DFT results

According to r²SCAN+rVV10, the band of the Si-Si stretch of Si bonded to three C and Si (mixed with the motion of the slab's own bonds; one mode per cell) at the reacting site after the step SiMe3(NMe2) → SiMe3* + NMe2* on bare buckled-dimer Si(100)-p(2×2) surface (slab model with a cell area of 1.2 nm²) (remark: the product may have lower forms) has a harmonic normal-mode frequency of 455 cm^-1 and a harmonic frequency ω of the deuterated analog (D for H) of 445 cm^-1.
At the r²SCAN+rVV10//rev-vdW-DF2 level, HCOO adsorbed on Ru(10-15) precovered with 8.9 CO per nm² (1.35 nm² cell) (remark: the same calculation in rev-vdW-DF2 missed its lab check on clean surfaces; the search may have missed a lower arrangement of the layer) shows a formation energy relative to H2O(g), CH4(g) and H2(g) of 0.96 eV and a weakening of adsorption relative to the clean surface (positive if weaker) of 0.87 eV.
At the HISS + one-dimensional multiphonon theory with HSE06 coupling level, interstitial N in 3C-SiC (F-43m) (net spin 1 μB at charge +2 and 0 μB at charge +1) (remark: the spin is unsure; other routes probably dominate; such values missed their lab check badly, and real capture can be far faster) shows a direct non-radiative multiphonon capture cross-section for electrons at 300 K, defect initially in charge state +2 of 2.1e-24 cm² and a direct non-radiative multiphonon capture cross-section for holes at 300 K, defect initially in charge state +1 of 2.3e-19 cm².
At the DFT-PBEsol level, the band of the antisymmetric N-H stretch of NH2 bonded to Si (the higher in wavenumber of 2 such; one mode per cell) at the reacting site before the step N-H* + HfCl4 → N-HfCl3* + HCl on Si3N4 (amorphous, surface NH2: 4.3 nm⁻², surface NH: 4.3 nm⁻²) (slab model with a cell area of 1.2 nm²) (remark: such values missed their lab check in r2SCAN+rVV10; one small patch, and a learned potential made the glass) shows a harmonic normal-mode frequency of 3507 cm^-1.
According to LAK on r²SCAN geometries, a Ga atom (bonded to 4 O at 1.82 to 1.88 Å) in a-In–Ga–Zn–O with cation ratio In:Ga:Zn = 4:1:1 (defect-free, melt-quenched sample 7) (remark: such values missed their lab check; a learned potential made the glass) has a ⁷¹Ga quadrupolar coupling constant C_Q of 11.5 MHz.
At the RPBE at r²SCAN's lattice level, the point defect P(Te) in zinc-blende ZnTe (charge -1, Td symmetry, local vibrational mode: the 2nd highest of 2, mostly of atoms other than the defect's P) (remark: may lie within the host's longitudinal optical band) shows an ω_harm (64-site cell, 1 k-point) of 211 cm^-1.
According to rev-vdW-DF2, an ordered monolayer of the thiol C11H22S (R-SH → RS* + ½ H2, R = undec-10-enyl) on bare (100) surface of TiN (coverage 4.48 molecules nm⁻², 2 per surface cell) (remark: not checked against measurements) has an energy change per molecule on reaction of the gas with the uncoated surface (negative if energy is released) of -1.98 eV, a ΔE_rxn per unit area (vs uncoated surface + gas, negative if exothermic) of -8.9 eV/nm² and a work function of the bare surface of 3.19 eV.
According to r²SCAN on r²SCAN+rVV10 geometries, a C atom (bonded to 3 H and C) of intact adsorbed acetic acid on amorphous HfO2 surface at a coverage of 6.7 F atoms per nm² (at a coverage of 0.84/nm²) (remark: one small patch, and a learned potential made the glass; the surface is metastable, as it has a lower form; at best metastable, as a reacted form is lower; a bond of the surface opens) has a C Bader charge (ground state) of 0.04 e, a final-state Bader charge of C, including the core-hole charge of -1.12 e and a core-hole-induced increase in the adsorbate's Bader electron count (overestimates CT) of 0.10.